DFT results

When ordered Sn0.5Ge0.5O2 (Cmmm, #65) ([010]–[001] shear strain: +2.25%) is calculated with GW (G₀W₀@PBE), the calculated band gap is 2.09 eV.
We ran WC on PdAg2O2 (Immm, #71) and found that its calculated band gap is 0.00 eV.